First-principles data

Gd₂RbH₂O₂ (#194) was studied in r2SCAN, where its formation energy equals -1.90 eV per atom.
In the lab, TiBaO3 (P4mm) shows a formation enthalpy of -397.6 kcal/mol (298 K). cubic TiBaO₃ was studied in r2SCAN+rVV10, where its formation energy equals -3.48 eV per atom.
W₂MgCaO₈ (#118) was studied in PBE0, where its formation energy equals -2.49 eV per atom.
Zr₂TlLiS₄ (#166) was studied in r2SCAN, where its formation energy equals -1.56 eV per atom.
Within r2SCAN+U, VMg₃O₄ (#221) is found to have a formation energy of -2.80 eV per atom.
Within r2SCAN+rVV10, KLa3In2Te3 (P3m1) is found to have a formation energy of -1.41 eV per atom.
Zn₃OF₄ (#63) was studied in r2SCAN+rVV10, where its formation energy equals -2.32 eV per atom.
Within PBEsol, InAcTe (#129) is found to have a formation energy of -0.95 eV per atom.